First-principles data

- MoSTe, Br atom occupying a Te lattice site (Br<sub>Te</sub>) in a sheet, 1 out of 12: r2SCAN (remark: doubtful: it includes the strain energy of another functional's geometry) substitutional energy 0.58 eV
- VMoN<sub>2</sub> (P6<sub>3</sub>/mmc, #194), (11-20) slab, 6.9 Å thick film: LDA work function 4.24 eV
- MoSeTe (P6<sub>3</sub>mc, #186): rev-vdW-DF2 calculated E<sub>gap</sub> 0.65 eV
- In<sub>3</sub>P<sub>2</sub>As (P3m1, #156), (11-20) slab, 8.3 Å thick film: r2SCAN E<sub>vac</sub> − E<sub>VBM</sub> 5.33 eV